Calculated properties

Formula, Space group, System, Theory, Remark, Result, measured
monoclinic Cu2AgSnP7, P21, -, "strained cells' levels (r2SCAN, without spin-orbit coupling)", -, electrons' deformation potential 2.3 eV, -
Tl3VSe4, I-43m, -, HSE06 hybrid DFT, -, calculated least direct gap 2.38 eV; calculated band gap with spin-orbit coupling 2.20 eV, -
CuGeSiP3, Cm, -, HSE06 hybrid DFT, -, formation energy -0.19 eV per atom, -
monoclinic Ba2CdAs2 (100) surface, Pm, -, r2SCAN meta-GGA, may be polar, surface energy 0.53 J/m², -
tetragonal Cd4BeSe5, I-4, -, r2SCAN's bands fitted to HSE06's (with spin-orbit coupling), -, "band gap of the bands used, in HSE06 with spin-orbit coupling 1.84 eV", -
orthorhombic Li2MgGe3 (130) surface, Cmcm, -, r2SCAN+rVV10, -, surface energy 0.77 J/m², -
cubic Tl2Ta2Si3O12, P213, temperature: 300, GGA-PBEsol, -, lattice thermal conductivity in its best direction at 300 K by the Boltzmann equation in PBEsol 0.72 W/(m K); mean lattice thermal conductivity with one isotope of each element at 300 K by the Boltzmann equation in PBEsol 0.73 W/(m K); share of the heat-carrying phonons' scattering that is by four-phonon collisions at 300 K by the Boltzmann equation in PBEsol 18.4 %; free path beyond which half of the heat is carried at 300 K by the Boltzmann equation in PBEsol 0.6 nm; lattice thermal conductivity along a at 300 K by the Boltzmann equation in PBEsol 0.72 W/(m K); lattice thermal conductivity along b at 300 K by the Boltzmann equation in PBEsol 0.72 W/(m K), -
1T'''-MoS2, P31m, -, r2SCAN+rVV10, -, density 4.82 g/cm³; energy above competing phases 191 meV/atom; cohesive energy 4.85 eV/atom, "MoS2 (hexagonal, P63/mmc): density = 5060 kg/m³ (298 K); MoS2 (molybdenite-2H, P63/mmc): cohesive energy = 1488.1 kJ/mol (298 K, enthalpy of atomisation from thermochemical data)"
wulfenite (PbMoO4), I41/a, (101) surface, r2SCAN meta-GGA, -, surface energy 0.32 J/m², -
tetragonal SbBO4, I41/amd, -, HSE06 hybrid DFT, -, calculated least direct gap 3.56 eV; calculated band gap with spin-orbit coupling 3.53 eV, -
tetragonal Li2HfPt2Au, P4/mmm, -, r2SCAN meta-GGA, -, density 13.86 g/cm³; cohesive energy 4.90 eV/atom; states at Fermi level 0.213 per eV per atom, -
tetragonal FeCo2Si6 (101) surface, I4/mmm, -, r2SCAN meta-GGA, -, surface energy 1.75 J/m², -
tetragonal Ta2O3Cl3, P4/mmm, -, HSE06 hybrid DFT, -, net magnetic moment 0.00 μB per atom, -
Mo4ReSi3, I4/mcm, (110) surface, r2SCAN meta-GGA, -, surface energy 2.43 J/m², -
monoclinic TlAlSe3, Cc, -, HSE06 hybrid DFT, -, calculated least direct gap 1.51 eV, -
tetragonal LiTaNb2HO3, P4/mmm, -, r2SCAN meta-GGA, -, density 8.80 g/cm³; energy above competing phases 273 meV/atom; cohesive energy 5.81 eV/atom; states at Fermi level 0.47 per eV per atom, -
rhombohedral Cs2LiNi3RhTe6, R-3m, -, r2SCAN+rVV10, -, net magnetic moment 0.00 μB per atom, -
orthorhombic NaInSb2, Pca21, -, HSE06 hybrid DFT, -, calculated least direct gap 1.37 eV, -
trigonal Cr2B5 (01-13) surface, P-3m1, -, r2SCAN meta-GGA, -, work function 5.10 eV, -
CaLa2ZnTi2O9, P21/c, -, HSE06 hybrid DFT, -, net magnetic moment 0.00 μB per atom, -
orthorhombic LiCaN, Pca21, -, HSE06 hybrid DFT, -, calculated least direct gap 2.51 eV, -
triclinic Cs2Nd2(SeO3)(TeO3)I4, P1, -, HSE06 hybrid DFT, -, volume 29.4 Å³ per atom, -
CsIr3Te8, P-1, no spin, r2SCAN meta-GGA, -, volume 32.2 Å³ per atom, -
tetragonal NaNiGa2Al4, P4/mmm, -, r2SCAN meta-GGA, -, resistivity at 300 K 10.6 μΩ cm, -
VMn2Co3Ge2Si, Amm2, (011) surface, r2SCAN meta-GGA, -, surface energy 1.86 J/m², -
orthorhombic Hf3S, Cmcm, -, r2SCAN meta-GGA, -, net magnetic moment 0.00 μB per atom, -
rhombohedral SnSb2Te (10-17) surface, R3m, -, r2SCAN+rVV10, -, surface energy 0.42 J/m², -
tetragonal Nb2Zn5Al, P4/mmm, spin-orbit: if heavy, r2SCAN meta-GGA, -, "resistivity at 300 K of a square wire 8 nm wide in r2SCAN, with any correction for spin-orbit coupling 30.2 μΩ cm", -
cubic Ir2Si, Fm-3m, -, r2SCAN with the coupling to phonons, -, Sommerfeld coefficient γ in r2SCAN 8.60 mJ/(mol K²), -
CrVO4-type InPO4, -, "wavelength: 150, thickness: 2000, diameter: 80, bias: 5, gap: HSE06, bands: semilocal", "a photodiode's simulation (drift-diffusion, with HSE06's gap and AMSET on r2SCAN's bands)", -, photodiode bandwidth 4.12 GHz; quantum efficiency at 150 nm 100 %; bandwidth-efficiency product 4.12 GHz; saturation current density 266.6 A/cm², -
HgZn2, Cmcm, -, r2SCAN+rVV10, -, plasma frequency along a 7.58 eV; plasma frequency along b 7.57 eV; plasma frequency along c 7.25 eV; highest plasma frequency of any direction 7.58 eV, -
orthorhombic Cs2Nb(O2)F5, Fmm2, -, r2SCAN+rVV10, -, formation energy -2.90 eV per atom, -